DFT results

Q: What does rVV10 give for a Br atom occupying an O lattice site (site 1 of 2) in Sn$_{3}$O$_{4}$ in P2$_{1}$/c (1 in 16)?
A: The substitutional energy is 3.60 eV.

Task: estimate the LDA result for a S atom occupying a N lattice site (next to 2 Al, 3 In and 1 Sc) in ScIn$_{2}$AlN$_{4}$ in P2/m (1 in 16) (remark: doubtful: it includes the strain energy of another functional's geometry).
Answer: substitutional energy 1.71 eV

Task: estimate the BEEF-vdW result for a Zr atom occupying a Nb lattice site in Nb$_{2}$GaC MAX phase in P6$_{3}$/mmc (1 in 16) (remark: doubtful: it includes the strain energy of another functional's geometry).
Answer: substitutional energy -0.40 eV

Task: estimate the LDA result for an Al atom occupying a Ga lattice site in AgCd$_{2}$GaSe$_{4}$ in I-42m (1 in 5) (remark: doubtful: it includes the strain energy of another functional's geometry).
Answer: substitutional energy -0.77 eV

Q: What does LDA give for an As atom occupying a Sb lattice site in CdSb$_{2}$O$_{6}$ in P-31m (1 in 6) (remark: doubtful: it includes the strain energy of another functional's geometry)?
A: The substitutional energy is 0.85 eV.

Q: What does WC give for an Au atom occupying a Pd lattice site in Pd$_{2}$NiZn in Fm-3m (1 in 16) (remark: doubtful: it includes the strain energy of another functional's geometry)?
A: The substitutional energy is 0.34 eV.

Q: What does r2SCAN give for a Sb atom occupying a Bi lattice site in BaMn$_{2}$Bi$_{2}$ in I4/mmm (1 in 10) (remark: not the ground state)?
A: The substitutional energy is -0.45 eV.

Task: estimate the r2SCAN result for Pt substituting for Si in akimotoite (MgSiO3) in R-3 (1 in 8).
Answer: substitutional energy 7.44 eV

Q: What does MS1 give for Si substituting for P in a sheet of RhPCl2 (1 in 9) (remark: doubtful: it includes the strain energy of another functional's geometry)?
A: The substitutional energy is 1.27 eV.

Q: What does PBEsol give for Ag substituting for Zn in CdHg2ZnTe4 in P-42m (1 in 4)?
A: The substitutional energy is 0.94 eV.

Task: estimate the HSE06 result for a Mn atom occupying a Cu lattice site in 2H-YCuO$_{2}$ (1 in 8).
Answer: substitutional energy -0.32 eV

Task: estimate the r2SCAN result for a Zn atom occupying an In lattice site (site 2 of 2) in Sc$_{12}$ZrIn$_{3}$ in P4/mmm (1 in 6).
Answer: substitutional energy 0.99 eV

Task: estimate the LDA result for Mg substituting for Cd (site 2 of 2) in Cd3Hg2Se5 in Cm (1 in 9) (remark: doubtful: it includes the strain energy of another functional's geometry).
Answer: substitutional energy -1.21 eV

Q: What does r2SCAN-L give for a S atom occupying a Te lattice site (3-fold site) in AgInZrTe$_{3}$ in P-1 (1 in 18) (remark: doubtful: it includes the strain energy of another functional's geometry)?
A: The substitutional energy is -0.70 eV.

Task: estimate the r2SCAN+D3(BJ) result for an Al atom occupying a Zn lattice site in MgZnO$_{2}$ in P3m1 (1 in 9) (remark: doubtful: it includes the strain energy of another functional's geometry).
Answer: substitutional energy -2.38 eV

Task: estimate the r2SCAN result for a W atom occupying a Mo lattice site in MoRu$_{2}$Ni$_{2}$ in I4mm (1 in 5).
Answer: substitutional energy 0.11 eV